- tetragonal Ru₂Ir₃Zn(110) surface (space group P4/mmm, no. 123), 7.6-Å-thick slab: HSEsol WF 5.3 eV
- trigonal Ta₂NbSiC₄(11-20) surface (space group P3m1, no. 156), 4.9-Å-thick slab: PBEsol calculated band-gap energy 0.0 eV
- hexagonal Hf₆GaBi₂ (space group P-62m, no. 189), neutral Hf on the Bi site (HfBi), 27-atom cell, chemical potentials of the pure elements: OFR2 (remark: doubtful: it includes the strain energy of another functional's geometry) defect formation enthalpy ΔH_f 2.4 eV
- trigonal ordered HfSe₁.₇₅Te₀.₂₅ (space group P3m1, no. 156), Sb dopant on a Se site (SbSe) (site 6 of 7), on 1 of 21 sublattice sites: HSE06+D3(BJ) (remark: doubtful: it includes the strain energy of another functional's geometry) energy of substitution 3.1 eV
- monoclinic SrAgCrTe₃ (space group P2₁/m, no. 11): r²SCAN+rVV10 highest spin magnetic moment among all atomic sites 3.353 μ_B
- monoclinic SnGe₅ (space group P2₁/m, no. 11), Ga dopant on a Sn site (GaSn), on 1 of 8 sublattice sites: HSE06 density of states within about 0.4 eV of the Fermi energy 0.099 states/eV per atom
- Y₂Mo₂Ge₂C, (100)-oriented film, thickness ≈ 9 Å, indices referred to the ordered cell, W substituted for the outermost Mo: BEEF-vdW density of states within about 0.2 eV of the Fermi energy 0.550 states/eV per atom
- monoclinic La₂PtGa(010) surface (space group P2₁/m, no. 11), 8.6-Å-thick slab: r2SCAN γ_surf 1.0 J m-2
- triclinic ScSeS (space group P-1, no. 2): SevenNet-0 (machine-learned potential) (remark: without LO-TO splitting) top zone-centre optical mode 247 cm-1
- Rb2RuCl5Br (space group I4mm), (100) surface, 7.0 Å film: PBEsol total magnetic moment per atom 0.2 μB per atom
- tetragonal ZrNi₂Si₂ (space group I4/mmm, no. 139), Co dopant on a Ni site (CoNi), on 1 of 10 sublattice sites: r2SCAN energy of substitution 0.2 eV
- orthorhombic Sc₂HfPd₃Ge₃ (space group Amm2, no. 38): PBEsol density of states within about 0.2 eV of the Fermi energy 0.630 states/eV per atom